Computed values

Calculations on Ir2HfSi2 (I4/mmm) with RPA@r²SCAN yield a formation energy of -0.79 eV per atom. Calculations on Zr2Hf2O (P-3m1) with PBEsol yield a resistivity times mean free path, ρλ (along c) of 14.12 10⁻¹⁶ Ω m². Calculations on BiSnIn (F-43m) with LDA yield a formation energy of 0.11 eV per atom. Calculations on Ag7Ni (Fm-3m) with r2SCAN yield a volume of 16.4 Å³ per atom. With HSE12, we obtain for Nb4W (I4/m) (remark: doubtful: the k-mesh, or the interpolation on it, may be too coarse) a lowest optical phonon at the zone centre (negative if imaginary) of 146.4 cm⁻¹. With AM05, we obtain for Mg3AuAg2 (P4/mmm) a density of states within about 0.2 eV of the Fermi level of 0.289 states/eV per atom. Calculations on Mg3O2Se (Cc) with SevenNet-l3i5 (machine-learned potential) yield a shear modulus (Hill average) of 24.86 GPa, a Young's modulus (Hill average) of 66.52 GPa, a highest zone-centre vibration of the computed cell of 477.1 cm⁻¹, a Poisson's ratio (Hill average) of 0.338, a longitudinal speed of sound in a polycrystal of 5.641 km/s and a transverse speed of sound in a polycrystal of 2.791 km/s. With LDA, we obtain for AlNi2 (Fd-3m) (at the lattice parameters of Ni2In) a density of states within about 0.2 eV of the Fermi level of 1.354 states/eV per atom and a largest spin moment on one atom of 0.000 μB. With r2SCAN, we obtain for sodium nickel dioxide (NaNiO2) (P2_1/c) (+4.5% shear deformation between [100] and [010]) a net magnetic moment of 0.25 μB per atom. Calculations on Sc4In2N (I4/mmm) with r2SCAN yield a density of 4.867 g/cm³, a mean distance to the nearest neighbour of 2.479 Å, a lattice constant a of 4.391 Å, a lattice constant c of 14.99 Å and a mean distance from the N site to its 6 nearest neighbours of 2.247 Å. Calculations on TiSi3C4 (Amm2) ((001) plane strained biaxially by +1%) with r2SCAN yield a longest distance from C to its first shell of neighbours of 2.022 Å and a strain normal to the (001) plane of -0.865 %. Calculations on BaRuAsO6 (P312) with HSE06 (remark: not the ground state) yield a calculated band gap of 1.60 eV.